{"formula": "Ag1 Cu2 Ru1(11-20) surface", "sg": "P3m1, trigonal", "case": "slab thickness = 4.0 Å", "xc": "DFT-HSE06", "calculated bandgap energy [eV]": 0.00}
{"formula": "PdAuAl4", "sg": "P4/mmm", "case": "(101) surface, 13.7 Å film", "xc": "optB88-vdW", "calculated bandgap energy [eV]": 0.00}
{"formula": "Al3 In3 Rb4", "sg": "Imm2, orthorhombic", "xc": "DFT-HSE06", "calculated bandgap energy [eV]": 0.34}
{"formula": "ZrGe", "sg": "Pnma", "xc": "DFT (LDA)", "calculated bandgap energy [eV]": 0.00, "experimental value": "band gap = 0 eV (metallic, no gap)"}
{"formula": "Fe1 Mo1 Ni1 Pt1(100) surface", "sg": "I-4m2, tetragonal", "case": "slab thickness = 3.6 Å", "xc": "PBEsol+DMFT", "calculated bandgap energy [eV]": 0.00}
{"formula": "rock salt HfB", "sg": "Fm-3m, cubic", "xc": "v2-sregTM", "calculated bandgap energy [eV]": 0.00, "experimental value": "band gap = 0 eV (cubic, a metal, no gap)"}
{"formula": "fcc RuH(110) surface", "case": "slab thickness = 7.0 Å", "xc": "DFT-HSE06", "calculated bandgap energy [eV]": 0.00}
{"formula": "Al2 N6 Sc1 Y3", "sg": "C2/m, monoclinic", "xc": "DFT-r2SCAN", "calculated bandgap energy [eV]": 1.05}
{"formula": "Cr1 Ir5", "sg": "Cmmm, orthorhombic", "xc": "DFT-r2SCAN", "calculated bandgap energy [eV]": 0.00}
{"formula": "As1 Cu1 Se2", "case": "thin film exposing the (100) face, ~8 Å thick, indexed on the ordered crystal's axes", "xc": "DFT (LDA)", "calculated bandgap energy [eV]": 0.33}
{"formula": "Br2 Li1 Rb1", "sg": "Immm, orthorhombic", "xc": "sX-LDA", "calculated bandgap energy [eV]": 4.89}
{"formula": "Cd1 Pb3 S4", "sg": "Pm-3m, cubic", "xc": "DFT-r2SCAN", "calculated bandgap energy [eV]": 0.00}
{"formula": "Cl3 Li1 Mn1", "sg": "R-3, rhombohedral", "xc": "DFT-PBEsol", "calculated bandgap energy [eV]": 1.91}
{"formula": "WSnF5", "sg": "C2/c", "xc": "DFT (LDA)", "calculated bandgap energy [eV]": 0.00}
{"formula": "Au2 In1 Sb1(11-20) surface", "sg": "P-6m2, hexagonal", "case": "slab thickness = 6.5 Å", "xc": "MS-B86bl", "calculated bandgap energy [eV]": 0.00}
{"formula": "Ga1 In2 Mg5", "sg": "I4/mmm, tetragonal", "xc": "DFT-HSE06", "calculated bandgap energy [eV]": 0.00}
{"formula": "CaScPt2Al", "sg": "I-4m2", "case": "(100) surface, 8.3 Å film", "xc": "r²SCAN+SOC", "calculated bandgap energy [eV]": 0.00}
{"formula": "Ca2 Ni1(010) surface", "sg": "Pnma, orthorhombic", "case": "slab thickness = 9.9 Å", "xc": "DFT-PBEsol", "calculated bandgap energy [eV]": 0.00}
{"formula": "Ga4 S1 Se3", "sg": "Cm, monoclinic", "case": "nanosheet, 1 layer thick", "xc": "HSE06@PBE", "calculated bandgap energy [eV]": 2.95}
{"formula": "Ba1 O3 Pd1(110) surface", "sg": "C2/m, monoclinic", "case": "slab thickness = 9.7 Å", "xc": "HISS+SOC", "calculated bandgap energy [eV]": 4.06}
{"formula": "Ta2Mo2C3", "sg": "C2/m", "case": "(001) surface, 15.6 Å film", "xc": "DFT-r2SCAN", "calculated bandgap energy [eV]": 0.00}
{"formula": "Ge1 Pd5 Pt1 Si2(010) surface", "sg": "Amm2, orthorhombic", "case": "slab thickness = 22.3 Å", "xc": "DFT-HSE06", "calculated bandgap energy [eV]": 0.00}
{"formula": "Au2 Pd1 Zn2", "sg": "R-3m, rhombohedral", "xc": "DFT-HSE06", "calculated bandgap energy [eV]": 0.00}
{"formula": "O1 Te1 Zr1", "sg": "P4/nmm, tetragonal", "xc": "HISS+SOC", "calculated bandgap energy [eV]": 1.32}
{"formula": "GaAl2PSb2", "sg": "Cm", "case": "(010) surface, 4.2 Å film", "xc": "DFT-HSE06", "calculated bandgap energy [eV]": 2.19}
{"formula": "N1 Sc2(11-20) surface", "sg": "R-3m, rhombohedral", "case": "slab thickness = 4.8 Å", "xc": "DFT-HSE06", "calculated bandgap energy [eV]": 0.00}
{"formula": "Cs1 La1 Se1 Te1", "sg": "R3m, rhombohedral", "xc": "MN15", "calculated bandgap energy [eV]": 3.29}
{"formula": "Ir", "case": "thin film exposing the (0001) face, roughly 13 Å in thickness, outermost Ir sites occupied by Pt", "xc": "DFT-HSE06", "calculated bandgap energy [eV]": 0.00}
{"formula": "Co8Sn", "sg": "I4/mmm", "case": "(100) surface, 11.3 Å film", "xc": "DFT-PBEsol", "calculated bandgap energy [eV]": 0.00}
{"formula": "LuCd", "case": "(110) film, about 13 Å thick", "xc": "WC", "calculated bandgap energy [eV]": 0.00}
{"formula": "Br2 S2 Zr1", "sg": "P-1, triclinic", "case": "nanosheet, 2 ML", "xc": "HSE06+D3(BJ)", "calculated bandgap energy [eV]": 2.40}
{"formula": "Ir4Co", "sg": "R-3m", "case": "(0001) surface, 10.8 Å film", "xc": "DFT-PBEsol", "calculated bandgap energy [eV]": 0.00}